First-principles data

## Si vacancy with 3 N in place of 3 C beside it near the interface of SiO2 on the polar faces of 4H-SiC, 3.2 Å into the 4H-SiC from interface 1, the Si face, (0001), of 4H-SiC against SiO2
r²SCAN results
remark: one site in one model; not checked against measurements
passivation reaction energy (negative if exothermic) exchanging atoms with N2 molecules and graphite (Fermi level at mid-gap of 4H-SiC): -9.38 eV